Simulation summary

[DFT (r2SCAN)] LaZrTaN3 (lanthanum zirconium tantalum nitride) (space group P2_1/m), substitutional P impurity at the N site (P(N)) (4-fold site), substitution level 1/12: unit-cell parameter a = 5.887 Å, b-axis lattice constant = 3.374 Å, unit-cell parameter c = 8.667 Å, doped-site bond distance d_avg, averaged over the 4 nearest neighbours = 2.469 Å, per-atom volume change ΔV/V_0 = 4.426 %
[DFT (LDA)] Ag3ZnIn8 (space group Pm-3m), (111) surface, 11.3 Å film (remark: doubtful: it includes the strain energy of another functional's geometry): γ_surf = 0.72 J/m^2
[DFT (r2SCAN)] D03 Fe3Ge, substitutional Ga impurity at the Ge site (Ga(Ge)), substitution level 1/8: DOS within ~0.4 eV of E_F = 0.789 states/eV per atom, spin polarization around the Fermi energy = -51.99 %, total spin magnetic moment of the cell = 57.37 μ_B, maximum local spin moment = 2.694 μ_B
[DFT (r2SCAN)] In2AlAs2Sb (space group I-4m2): computed band gap = 0.46 eV
[rev-vdW-DF2] WTiMo2Te8 (tungsten titanium molybdenum telluride) (space group P1), neutral Ti-on-Mo antisite defect (Ti(Mo)) (site 1 of 2), relative to the pure elements, supercell of 24 atoms (remark: doubtful: it includes the strain energy of another functional's geometry): E_f = -0.93 eV
[PET-MAD-S 1.6 (machine-learned potential)] Hf3Zr3GaBi2 intermetallic (space group P-62m), (10-10) surface, thickness t = 13.2 Å: γ_surf = 1.42 J/m^2
[r2SCAN+SOC] La3AuZn2 (space group P4/mmm), (110) surface, 10.5 Å film: computed band gap = 0.00 eV
[hybrid DFT (HSE06)] Pd5HgAs (palladium mercury arsenide) (space group P4/mmm), neutral Hg interstitial (Hg(i)), relative to the pure elements, supercell of 28 atoms (remark: doubtful: it includes the strain energy of another functional's geometry): E_f = 1.52 eV
[DFT (r2SCAN)] Li2PbF6 (space group P-31m), (11-20) surface, 5.0 Å film (remark: doubtful: it includes the strain energy of another functional's geometry): γ_surf = 0.56 J/m^2
[SOGGA11] La2MnZnN (lanthanum manganese zinc nitride) (space group P4/mmm), neutral Zn-on-La antisite defect (Zn(La)), relative to the pure elements, supercell of 30 atoms (remark: doubtful: it includes the strain energy of another functional's geometry): E_f = 2.29 eV
[hybrid DFT (HSE06)] Ni9PbGe2 (nickel lead germanide) (space group P-3m1) (remark: doubtful: the average over energy may be far from the value at the Fermi level itself, and can even change the other way): DOS within ~0.4 eV of E_F = 0.494 states/eV per atom
[HSE12s] juangodoyite C2CuNa2O6, substitutional Ag impurity at the Na site (Ag(Na)), substitution level 1/8 (remark: doubtful): computed largest spacing between adjacent energy levels near the Fermi level = 4.806 eV
[r2SCAN+rVV10] CaCoSi (calcium cobalt silicide) (space group P4/nmm), (100) surface, thickness t = 17.4 Å: computed band gap = 0.00 eV
[PET-MAD-S 1.6 (machine-learned potential)] La5Pd2Ga intermetallic (space group Fmmm), neutral Pd interstitial (Pd(i)), relative to the pure elements, supercell of 32 atoms: E_f = -0.93 eV
[PET-OMat-S (machine-learned potential)] LaNRh2Si2 (space group I4/mmm): minimum optical phonon frequency ω_min at the Γ point (imaginary modes negative) = 97.13 cm^-1
[hybrid DFT (HSE06)] ZrFeSb (space group P63mc), (11-20) surface, 6.5 Å film (remark: doubtful): work function φ = 3.87 eV
[hybrid DFT (HSE06)] Y5RuIr4 intermetallic (space group P4/mmm), (110) surface, thickness t = 7.2 Å: work function φ = 3.85 eV
[hybrid DFT (HSE06)] GeSbV (space group P4/nmm), (100) surface, thickness t = 5.4 Å (remark: doubtful: it includes the strain energy of another functional's geometry): γ_surf = 1.17 J/m^2
[HISS] ZrTiSn intermetallic (space group I4/mmm): DOS within ~0.2 eV of E_F = 0.356 states/eV per atom, spin polarization around the Fermi energy = -12.81 %
[DFT-PBEsol] HfPtNiIn intermetallic, film with its surfaces parallel to the (110) planes, about 9 Å thick, with cadmium in place of the outermost indium: work function φ = 4.29 eV
[DFT-PBEsol] Hf2NbC3 (hafnium niobium carbide) (space group P-3m1), (10-10) surface, thickness t = 5.6 Å (remark: doubtful: the average over energy may be far from the value at the Fermi level itself, and can even change the other way): DOS within ~0.2 eV of E_F = 0.366 states/eV per atom
[N12] NbVI6 (niobium vanadium iodide) (space group P-31m), neutral Li at an interstitial site (Li(i)), 24-atom supercell (remark: doubtful: the moment doesn't fit the electron count, so bands are partly filled on this k-mesh): computed gap between the highest occupied and lowest unoccupied levels = 0.000 eV
[DFT (r2SCAN)] Ir8Ag5Rh (space group Amm2): formation energy = 0.25 eV atom⁻¹
[hybrid DFT (HSE06)] LaRhC2 (lanthanum rhodium carbide) (space group P4_1), substitutional Pd impurity at the Rh site (Pd(Rh)), substitution level 1/8: computed gap between the highest occupied and lowest unoccupied levels = 0.000 eV
[hybrid DFT (HSE06)] Ca4Pd2N (calcium palladium nitride) (space group I4/mmm), (100) surface, thickness t = 4.7 Å: computed band gap = 0.00 eV
[r2SCAN+rVV10] Mg8Ag2In intermetallic (space group Imm2), substitutional Sn impurity at the In site (Sn(In)), substitution level 1/4: DOS within ~0.4 eV of E_F = 0.301 states/eV per atom
[DFT (r2SCAN)] Ti3TaW4 intermetallic (space group Cmm2), (100) surface, thickness t = 7.9 Å: γ_surf = 2.92 J/m^2
[HSE12s] Ti3NbGe8 (space group C222): DOS within ~0.4 eV of E_F = 0.257 states/eV per atom
[hybrid DFT (HSE06)] PdAu3Sn6 intermetallic (space group P3m1): computed band gap = 0.00 eV
[DFT (r2SCAN)] Be12Ti intermetallic (space group C2/m), neutral vacant Be site (Va(Be)) (10-fold site), 26-atom supercell: avg. 1NN radial relaxation around the defect (+ outward, − inward) = -0.018 Å, maximum host-atom displacement = 0.078 Å
[DFT-PBEsol] BiPSb2Y4 (space group P4/mmm): cell volume per atom = 27.4 Å3/atom
[r2SCAN-L] NbRhNi2 intermetallic (space group Pmmn), (001) surface, thickness t = 13.8 Å: work function φ = 4.54 eV